Simulation summary

* baddeleyite-type HfO2, Zr replacing Hf neighboring a Cu interstitial, charge 0, spin 1/2, about C1 symmetry, nucleus: Zr with 7 O at 2.10 to 2.32 Å and 1 Cu at 2.55 Å, part of the defect and with the most spin: r2SCAN on HSE06 geometries (remark: this charge is never the stable one) net spin within the atom's Voronoi cell 0.235 electrons